[DFT (r2SCAN)] V2MoO8 [P2, no. 3]: directionally averaged hole effective mass (harmonic mean) = 1.944 m0
[DFT (PBEsol)] LiAgTa2O6 [R32, no. 155]: directionally averaged hole effective mass (harmonic mean) = 1.859 m0, G_Hill = 72.40 GPa, Young's modulus E in the Hill approximation = 189.6 GPa, highest phonon frequency at q = 0 for the cell used in the calculation = 903.0 1/cm, Poisson's ratio (Voigt–Reuss–Hill average) = 0.309, longitudinal wave velocity of the polycrystalline aggregate = 5.601 km s⁻¹
[DFT (PBEsol)] Co2O3 (cobaltic oxide) [R-3c, no. 167]: directionally averaged hole effective mass (harmonic mean) = 3.468 m0
[PBE+D3(BJ)] ordered GaSe0.25S0.75 [Cm, no. 8], free-standing 2D crystal, 1-layer (remark: doubtful): directionally averaged hole effective mass (harmonic mean) = 3.108 m0
[DFT (LDA)] AlSiGeTaO8 [I-4m2] (remark: doubtful): directionally averaged hole effective mass (harmonic mean) = 1.396 m0
[PBE+D3(BJ)] HfZr2SnS8 [Cm, no. 8], free-standing 2D crystal, 2-layer-thick film (remark: doubtful: differences from other cells or methods may come from unequal k-meshes, smearings or other settings): directionally averaged hole effective mass (harmonic mean) = 0.356 m0
[DFT (LDA)] ordered Hf0.5Ti0.5NCl [Pmm2, no. 25] (remark: doubtful): directionally averaged hole effective mass (harmonic mean) = 0.406 m0
[DFT (PBE)] Bi3SbSeTe5 [Cm, no. 8] (remark: doubtful): directionally averaged hole effective mass (harmonic mean) = 0.392 m0
[optB88-vdW] Cs2TiBrICl4 [I4mm, no. 107]: directionally averaged hole effective mass (harmonic mean) = 0.943 m0, mixing enthalpy with respect to I4mm Cs2TiBrI5 and I4mm Cs2TiBrCl5 = 7.600 meV per atom
[DFT (PBE)] ordered ZnIn0.5Al0.5GaO4 [Cm, no. 8] (remark: doubtful): directionally averaged hole effective mass (harmonic mean) = 1.388 m0
[GFN1-xTB (tight binding)] Cu6Br5Cl [P31m]: directionally averaged hole effective mass (harmonic mean) = 2.372 m0, G_Hill = 11.75 GPa, Young's modulus E in the Hill approximation = 32.78 GPa, highest phonon frequency at q = 0 for the cell used in the calculation = 240.3 1/cm, mixing enthalpy with respect to P63mc CuCl and P63mc CuBr = -2.162 meV per atom, Poisson's ratio (Voigt–Reuss–Hill average) = 0.395
[DFT (PBE)] BeCd2SSe2 [Imm2, no. 44] (remark: doubtful): directionally averaged hole effective mass (harmonic mean) = 0.308 m0